SiO2 in P4_2/n by r²SCAN => bulk modulus B0 126 GPa; vs measured: SiO2 (amorphous, fused silica): bulk modulus = 36.6 GPa
CaY2O4 in Fd-3m by r²SCAN => bulk modulus B0 120 GPa
BeTiN2 in P3m1 by r²SCAN => bulk modulus B0 237 GPa
BaBS3 in P1 by r2SCAN+rVV10 => bulk modulus B0 31 GPa
RaGaSi5 in Pnma by r²SCAN => bulk modulus B0 72 GPa
Y3ONS2 in C2/m by r²SCAN => bulk modulus B0 90 GPa
Rh3Ge2 in Cmcm by PBEsol => bulk modulus B0 214 GPa
Ba4CaTiNb2O12 in R-3m by r²SCAN => bulk modulus B0 137 GPa
MoB3 in R-3m by r²SCAN => bulk modulus B0 280 GPa
AgAuSb2Te4 in C2/c by r²SCAN => bulk modulus B0 20 GPa
TiFe4CoAl2 in R3m by r²SCAN => bulk modulus B0 135 GPa
AlGe2P in Pmm2 by r²SCAN => bulk modulus B0 80 GPa
LiCd3 in Pm-3m by LDA => bulk modulus B0 59 GPa
InGaSe2 in P-6m2 by r2SCAN+rVV10 => bulk modulus B0 29 GPa
Re8RuOs in Pm by r²SCAN => bulk modulus B0 387 GPa
MgAs4 in P4_12_12 by r²SCAN => bulk modulus B0 49 GPa